We ran DFT-HSE06 on AuNa5Cl4 in C2/m and found that its avg. distance from Cl to its 6 NNs is 2.845 Å.
When Ag2Na4I5Cl in C2/m is calculated with DFT-PBEsol, the avg. distance from Cl to its 6 NNs is 2.980 Å and the avg. distance from I to its 6 NNs is 3.126 Å.